{"compound": "HgInPSe", "space_group": "R3m", "method": "PET-OMat-S (machine-learned potential)", "lowest zone-center optical phonon frequency (negative if imaginary) [cm⁻¹]": 32.03}
{"compound": "monoclinic zinc molybdenum oxide (ZnMoO4)", "space_group": "C2/c, no. 15", "method": "rVV10", "lowest zone-center optical phonon frequency (negative if imaginary) [cm⁻¹]": 63.81}
{"compound": "orthorhombic MoCuO4", "space_group": "Cmmm, no. 65", "method": "MACE-MPA-0 (machine-learned potential)", "lowest zone-center optical phonon frequency (negative if imaginary) [cm⁻¹]": -149.3}
{"compound": "cadmium dibromide (CdBr2)", "system": "freestanding sheet, uniaxial ΔL/L_0 = +1% along the in-plane direction orthogonal to a shortest lattice vector", "method": "LDA", "lowest zone-center optical phonon frequency (negative if imaginary) [cm⁻¹]": 79.89}
{"compound": "monoclinic Ni3Al5", "space_group": "C2/m, no. 12", "method": "EAM (force field)", "lowest zone-center optical phonon frequency (negative if imaginary) [cm⁻¹]": 120.7}
{"compound": "triclinic C6H16Cu2N2O12", "space_group": "P-1, no. 2", "system": "pressurized to 0.5 GPa", "method": "rVV10", "lowest zone-center optical phonon frequency (negative if imaginary) [cm⁻¹]": 41.25}
{"compound": "cubic Hf15Ru", "space_group": "Pm-3m, no. 221", "method": "PET-OMat-S (machine-learned potential)", "lowest zone-center optical phonon frequency (negative if imaginary) [cm⁻¹]": -65.10}
{"compound": "Pt5Ag3", "space_group": "R-3m", "method": "EAM (force field)", "lowest zone-center optical phonon frequency (negative if imaginary) [cm⁻¹]": 67.84}